With HSE06 (partly with r2SCAN force constants) + T-matrix and Boltzmann transport, we obtain for S on O's site in MgO (Fm-3m) (neutral, 1e20 defects/cm³) (remark: the same calculation in r2SCAN missed its lab check) a LTC at 300 K with the defect modelled solely by its mass difference ΔM of 52.2 W/(m K) and a κ_lat at 300 K with the defect modeled as a pure force-constant perturbation of 43.2 W/(m K).

Calculations on B on N's site in wurtzite GaN (P63mc) (charge +4, B relaxed off the site, like an interstitial beside a vacancy, no free-carrier scattering, 1e20 defects/cm³, averaged over directions) with HSE06 (partly with r2SCAN force constants) + T-matrix and Boltzmann transport (remark: the same calculation in r2SCAN missed its lab check on dopants that give free carriers; from a small supercell, whose images affect the defect strongly; the force constants are rough) yield a LTC at 300 K with the defect modelled solely by its mass difference ΔM of 238 W/(m K).